Simulation summary

crystal & case & functional & result \\
\hline
wurtzite GaN & Mn on the Ga site next to F on the N site, charge +2, spin 2, about Cs symmetry, nucleus: Ga with 4 N at 1.93 to 1.95 Å, 3.25 Å from the atom with the most spin, mean of 2 alike & DFT-HSE06 & ⁶⁹Ga quadrupole coupling constant -6.86 MHz; nuclear quadrupole coupling asymmetry η 0.49; Voronoi spin population of the atom 0.013 electrons; s contribution to the site's PAW-sphere spin magnetisation 0.004 electrons; N_p↑ − N_p↓ in the atom's PAW sphere 0.006 electrons; d-orbital spin population in the atom's PAW sphere 0.003 electrons \\
beta-Ga₂O₃ & Hg on the Ga site, charge +1, spin 1, on the Ga site with 6 O at a mean 2.00 Å, about Cs symmetry, nucleus: Ga with 6 O at 1.91 to 2.13 Å, 3.19 Å from the atom with the most spin, mean of 2 alike & DFT-HSE06 & ⁶⁹Ga quadrupole coupling constant 13.7 MHz; nuclear quadrupole coupling asymmetry η 0.33; Voronoi spin population of the atom -0.004 electrons; s contribution to the site's PAW-sphere spin magnetisation -0.002 electrons; N_p↑ − N_p↓ in the atom's PAW sphere -0.003 electrons \\